Computed values

Formula; Space group; Case; Functional; Remark; Result
aqueous cleavage of the Si-C bond of Si(OH)2F-CH2SiH3 (a cluster model of SiC or SiCO) by HF with H3O⁺; -; 3 further explicit waters, etchant at 1 mol/L, its parts already together, associative path; ωB97M-V/SMD//B3LYP-D4; this method missed its lab check; "gas-phase electronic contribution to ΔG‡ at 25 °C 27.6 kJ/mol; implicit-solvent correction to the activation free energy at 25 °C 48.9 kJ/mol; zero-point energy contribution to the Gibbs free energy of activation at 25 °C 13.9 kJ/mol; thermal enthalpy correction to ΔG‡ (excluding ZPE) at 25 °C -2.4 kJ/mol; contribution of the entropy of activation to ΔG‡ at 25 °C (−TΔS‡) 61.2 kJ/mol"
wurtzite gallium mononitride; -; B_Ga-Fe_Ga complex, net spin 5 μB at charge 0 and 4 μB at charge -1; DD-r²SCAN; -; "ε(0/-1) − E_v 2.91 eV; E_c − ε(0/-1) 0.78 eV"
monoclinic gallium sesquioxide; -; C_O defect, threefold (two tetrahedral Ga neighbors) O site, charge -1, 1 unpaired electron; DFT-PBEsol; -; "smallest eigenvalue of the on-site force-constant matrix of C 4.4 eV/Å²; middle eigenvalue of the on-site force-constant matrix of C 27.6 eV/Å²; on-site force constant of C along the stiffest direction 30.8 eV/Å²"
Ir; Fm-3m; randomly placed Re atoms on Ir sites, 12.0 per 100 lattice sites; LDA on PBEsol geometries; -; electronic density of states at the Fermi energy, N(E_F) 0.84 states/(eV atom)